{"formula": "B2 YRh (110) surface", "case": "outermost layer YRh, subsurface YRh", "xc": "r²SCAN", "γ_surf [J/m2]": 1.41}
{"formula": "ScAuGe (10-10) surface", "sg": "P63mc", "case": "outermost layer half a plane of Sc, subsurface AuGe", "xc": "r²SCAN", "γ_surf [J/m2]": 1.50}
{"formula": "LaAu2 (10-10) surface", "sg": "P6/mmm", "case": "outermost layer Au, subsurface La", "xc": "r²SCAN", "γ_surf [J/m2]": 1.13}
{"formula": "švenekite (calcium dihydrogen arsenate)", "case": "(1-10) facet, outermost layer H, subsurface O", "xc": "r²SCAN", "γ_surf [J/m2]": 0.41}